compound, symmetry, system, functional, ionization energy [eV]
triclinic ordered In0.5Al0.5Se (010), P-1, 5.0 Å thick layer, DFT-r2SCAN, 5.51
rhombohedral Na4HgP2 (11-20), R-3m, 12.4 Å thick layer, HSE06@PBE, 3.98